r²SCAN+rVV10 run on non-crystalline Ga2O3, one N2 molecule, at one cell's bottleneck, in a ring of 6 Ga and 6 O atoms, centred 1.78 Å from the nearest atom of the undisturbed glass, closest contact N to O 2.30 Å (remark: a learned potential made the glass; bonds of the glass change; for the intact gas, which may also react with the glass; one of the path's saddles is unconfirmed, so the barrier may be too low; a lower path may be missing) finished: jump length across the barrier = 3.5 Å, Δr_max of the glass atoms (initial to final state of the jump) = 0.9 Å, energy barrier for that single jump from its higher-energy side at coarser settings = 0.58 eV, energy barrier for that single jump from its lower-energy side at coarser settings = 0.66 eV